Calculated properties

Calculations on the Cd-Sn compound Cd7Sn [Fm-3m] (with the lattice vectors of Ag7Sn) with DFT-PBEsol (remark: without LO-TO splitting) yield an ω_max(Γ) of 212 cm⁻¹.